First-principles data

[the learned potential PET-MAD, at its own relaxed structure and not DFT's] CaAl₂O₄ (calcium monoaluminate) (Fd3̄m): V (MLIP-relaxed) = 10.75 Å3/atom, formation energy after relaxation with a machine-learned potential only = -3.185 eV/atom, energy above hull (E_hull) from relaxation with only a machine learning interatomic potential = 136 meV per atom
[a learned potential, which relaxed it where DFT didn't] BaCdAs (C2/m): V (MLIP-relaxed) = 34.22 Å3/atom, formation energy after relaxation with a machine-learned potential only = -0.750 eV/atom, energy above hull (E_hull) from relaxation with only a machine learning interatomic potential = 185 meV per atom
[a learned potential, which relaxed it where DFT didn't] CaB₂O₄ (calcium metaborate) (C2/c): V (MLIP-relaxed) = 10.87 Å3/atom, formation energy after relaxation with a machine-learned potential only = -3.036 eV/atom, energy above hull (E_hull) from relaxation with only a machine learning interatomic potential = 29 meV per atom
[a learned potential, which relaxed it where DFT didn't] F₂Li₂O₄PV (P1̄): V (MLIP-relaxed) = 9.55 Å3/atom, formation energy after relaxation with a machine-learned potential only = -2.831 eV/atom, energy above hull (E_hull) from relaxation with only a machine learning interatomic potential = 31 meV per atom
[a learned potential, which relaxed it where DFT didn't] Tl₂SeO₃ (thallous selenite) (P1̄): V (MLIP-relaxed) = 19.71 Å3/atom, formation energy after relaxation with a machine-learned potential only = -0.908 eV/atom, energy above hull (E_hull) from relaxation with only a machine learning interatomic potential = -54 meV per atom
[a learned potential, which relaxed it where DFT didn't] Hf9Zr3Re2 (P63/mmc): V (MLIP-relaxed) = 21.47 Å3/atom, formation energy after relaxation with a machine-learned potential only = 0.021 eV/atom, energy above hull (E_hull) from relaxation with only a machine learning interatomic potential = 136 meV per atom
[a learned potential, which relaxed it where DFT didn't] Cs₂MoS₃ (P3m1): V (MLIP-relaxed) = 31.59 Å3/atom, formation energy after relaxation with a machine-learned potential only = -1.028 eV/atom, energy above hull (E_hull) from relaxation with only a machine learning interatomic potential = 92 meV per atom
[the learned potential PET-MAD, at its own relaxed structure and not DFT's] B₄NaPd₄ (I4/m): V (MLIP-relaxed) = 12.86 Å3/atom, formation energy after relaxation with a machine-learned potential only = -0.057 eV/atom, energy above hull (E_hull) from relaxation with only a machine learning interatomic potential = 194 meV per atom
[a learned potential, which relaxed it where DFT didn't] KTlPb2S3 (C2/m): V (MLIP-relaxed) = 30.32 Å3/atom, formation energy after relaxation with a machine-learned potential only = -0.611 eV/atom, energy above hull (E_hull) from relaxation with only a machine learning interatomic potential = 29 meV per atom
[a learned potential, which relaxed it where DFT didn't] LiAlTiO4 (Pmc21): V (MLIP-relaxed) = 9.35 Å3/atom, formation energy after relaxation with a machine-learned potential only = -3.150 eV/atom, energy above hull (E_hull) from relaxation with only a machine learning interatomic potential = 44 meV per atom
[a learned potential, which relaxed it where DFT didn't] BLiNi (P2₁/c): V (MLIP-relaxed) = 10.51 Å3/atom, formation energy after relaxation with a machine-learned potential only = -0.302 eV/atom, energy above hull (E_hull) from relaxation with only a machine learning interatomic potential = -55 meV per atom
[the learned potential PET-OMATPES, at its own relaxed structure and not DFT's] O1-cobalt(IV) oxide (P3̄m1): V (MLIP-relaxed) = 9.82 Å3/atom, formation energy after relaxation with a machine-learned potential only = -0.950 eV/atom, energy above hull (E_hull) from relaxation with only a machine learning interatomic potential = 128 meV per atom
[a learned potential, which relaxed it where DFT didn't] Cu₂O₄Pb (I4₁/a): V (MLIP-relaxed) = 10.64 Å3/atom, formation energy after relaxation with a machine-learned potential only = -0.826 eV/atom, energy above hull (E_hull) from relaxation with only a machine learning interatomic potential = 11 meV per atom
[the learned potential PET-MAD, at its own relaxed structure and not DFT's] F₆HfHg₂ (C2/m): V (MLIP-relaxed) = 18.00 Å3/atom, formation energy after relaxation with a machine-learned potential only = -2.849 eV/atom, energy above hull (E_hull) from relaxation with only a machine learning interatomic potential = 27 meV per atom
[a learned potential, which relaxed it where DFT didn't] P₄Pb₃S₁₅Tl₄ (P1): V (MLIP-relaxed) = 25.23 Å3/atom, formation energy after relaxation with a machine-learned potential only = -0.415 eV/atom, energy above hull (E_hull) from relaxation with only a machine learning interatomic potential = 42 meV per atom
[a learned potential, which relaxed it where DFT didn't] F₂MnO (I4₁22): V (MLIP-relaxed) = 16.51 Å3/atom, formation energy after relaxation with a machine-learned potential only = -2.088 eV/atom, energy above hull (E_hull) from relaxation with only a machine learning interatomic potential = 179 meV per atom
[the learned potential PET-OMATPES, at its own relaxed structure and not DFT's] CaMnN (P4₂/mmc): V (MLIP-relaxed) = 16.76 Å3/atom, formation energy after relaxation with a machine-learned potential only = -0.741 eV/atom, energy above hull (E_hull) from relaxation with only a machine learning interatomic potential = 63 meV per atom
[the learned potential PET-MAD, at its own relaxed structure and not DFT's] As₂K₂Pd (Cmcm): V (MLIP-relaxed) = 26.76 Å3/atom, formation energy after relaxation with a machine-learned potential only = -0.482 eV/atom, energy above hull (E_hull) from relaxation with only a machine learning interatomic potential = 147 meV per atom
[a learned potential, which relaxed it where DFT didn't] KMgP (P6̄m2): V (MLIP-relaxed) = 27.55 Å3/atom, formation energy after relaxation with a machine-learned potential only = -0.611 eV/atom, energy above hull (E_hull) from relaxation with only a machine learning interatomic potential = 175 meV per atom
[a learned potential, which relaxed it where DFT didn't] H₆RuSc₂ (Fm3̄m): V (MLIP-relaxed) = 8.22 Å3/atom, formation energy after relaxation with a machine-learned potential only = -0.449 eV/atom, energy above hull (E_hull) from relaxation with only a machine learning interatomic potential = 59 meV per atom
[a learned potential, which relaxed it where DFT didn't] I₂OV₂ (I4/mmm): V (MLIP-relaxed) = 23.19 Å3/atom, formation energy after relaxation with a machine-learned potential only = -1.084 eV/atom, energy above hull (E_hull) from relaxation with only a machine learning interatomic potential = 223 meV per atom
[a learned potential, which relaxed it where DFT didn't] BSi₄V₉ (Fmmm): V (MLIP-relaxed) = 12.69 Å3/atom, formation energy after relaxation with a machine-learned potential only = -0.502 eV/atom, energy above hull (E_hull) from relaxation with only a machine learning interatomic potential = 78 meV per atom
[the learned potential PET-MAD, at its own relaxed structure and not DFT's] Ba2Cu3O5 (P-62m): V (MLIP-relaxed) = 16.15 Å3/atom, formation energy after relaxation with a machine-learned potential only = -1.505 eV/atom, energy above hull (E_hull) from relaxation with only a machine learning interatomic potential = 141 meV per atom
[a learned potential, which relaxed it where DFT didn't] NaPO₃ (sodium metaphosphate) (P2₁): V (MLIP-relaxed) = 13.36 Å3/atom, formation energy after relaxation with a machine-learned potential only = -2.497 eV/atom, energy above hull (E_hull) from relaxation with only a machine learning interatomic potential = 35 meV per atom
[the learned potential PET-MAD, at its own relaxed structure and not DFT's] Cl₅CsNa₄ (I4mm): V (MLIP-relaxed) = 27.56 Å3/atom, formation energy after relaxation with a machine-learned potential only = -2.038 eV/atom, energy above hull (E_hull) from relaxation with only a machine learning interatomic potential = 98 meV per atom
[the learned potential PET-MAD, at its own relaxed structure and not DFT's] Cl₃Cs₂GeI₃ (R3m): V (MLIP-relaxed) = 37.85 Å3/atom, formation energy after relaxation with a machine-learned potential only = -1.277 eV/atom, energy above hull (E_hull) from relaxation with only a machine learning interatomic potential = 48 meV per atom
[the learned potential PET-OMat, at its own relaxed structure and not DFT's] Cs₃Cu₂Se₆Sm₂ (Cmmm): V (MLIP-relaxed) = 30.56 Å3/atom, formation energy after relaxation with a machine-learned potential only = -1.224 eV/atom, energy above hull (E_hull) from relaxation with only a machine learning interatomic potential = 51 meV per atom
[the learned potential PET-OMATPES, at its own relaxed structure and not DFT's] SrVNiAs2 (P4/nmm): V (MLIP-relaxed) = 19.31 Å3/atom, formation energy after relaxation with a machine-learned potential only = -0.764 eV/atom, energy above hull (E_hull) from relaxation with only a machine learning interatomic potential = 36 meV per atom
[a learned potential, which relaxed it where DFT didn't] Co₉Fe₈Y₂ (R3̄m): V (MLIP-relaxed) = 13.06 Å3/atom, formation energy after relaxation with a machine-learned potential only = -0.104 eV/atom, energy above hull (E_hull) from relaxation with only a machine learning interatomic potential = 27 meV per atom
[the learned potential PET-MAD, at its own relaxed structure and not DFT's] Ru₂TeZr (Fm3̄m): V (MLIP-relaxed) = 17.19 Å3/atom, formation energy after relaxation with a machine-learned potential only = -0.216 eV/atom, energy above hull (E_hull) from relaxation with only a machine learning interatomic potential = 373 meV per atom
[the learned potential PET-MAD, at its own relaxed structure and not DFT's] Li₁₀Pd₃Si₂ (Cm): V (MLIP-relaxed) = 14.32 Å3/atom, formation energy after relaxation with a machine-learned potential only = -0.381 eV/atom, energy above hull (E_hull) from relaxation with only a machine learning interatomic potential = 16 meV per atom
[a learned potential, which relaxed it where DFT didn't] CsNbRu₂Te₆ (P1̄): V (MLIP-relaxed) = 32.06 Å3/atom, formation energy after relaxation with a machine-learned potential only = -0.542 eV/atom, energy above hull (E_hull) from relaxation with only a machine learning interatomic potential = 72 meV per atom